{"compound": "C2SiZr4", "space_group": "No. 194", "method": "DFT-r2SCAN", "heat of formation [eV per atom]": -0.8}
{"compound": "MnGa2", "space_group": "P4/mmm", "system": "gap: HSE06", "method": "Meep, on r2SCAN", "mask-induced best-focus difference between two pitches [nm]": 10.2, "contrast for dense lines and spaces on the mask [%]": 91.9}
{"compound": "YZnPO", "space_group": "R-3m", "method": "r2SCAN+rVV10", "calculated VBM–CBM gap [eV]": 1.5}
{"compound": "Gd3O12Sc5", "space_group": "No. 230", "method": "DFT-r2SCAN", "volume [Å³ per atom]": 13}
{"compound": "CN3Ti4", "space_group": "No. 166", "method": "anisotropic Eliashberg theory in PBEsol", "T_c obtained by solving the anisotropic Eliashberg equations [K]": 4.4}
{"compound": "HgIn4Te3", "space_group": "No. 12", "system": "(10-1)-oriented surface", "method": "r2SCAN+rVV10", "work function [eV]": 4.4}
{"compound": "SiTe", "space_group": "No. 36", "system": "(010)-oriented surface", "method": "r2SCAN+rVV10", "surface energy [J/m²]": 0.2}
{"compound": "IrLa6O12", "space_group": "No. 148", "method": "DFT-r2SCAN", "maximum local magnetic moment [Bohr magnetons]": 1.22, "magnetisation μ_0M [T]": 0.00, "energetic preference for ferromagnetism over the lowest-lying alternative ordering [meV per magnetic atom]": -1}
{"compound": "CrO7P2", "space_group": "No. 4", "method": "r2SCAN+U", "net spin moment [μB per atom]": 0.2}
{"compound": "Ag2CaGe2", "space_group": "No. 139", "method": "DFT-PBEsol", "net spin moment [μB per atom]": 0.0}
{"compound": "RbO3", "space_group": "P21/c", "method": "r2SCAN+U", "shear modulus G [GPa]": 10, "tensile modulus [GPa]": 25}
{"compound": "monoclinic GaAlO3", "space_group": "C2/m", "system": "temperature: 300", "method": "DFT-r2SCAN", "c-axis κ_lat at 300 K from first-principles Boltzmann transport (r²SCAN) [W/m·K]": 23.05}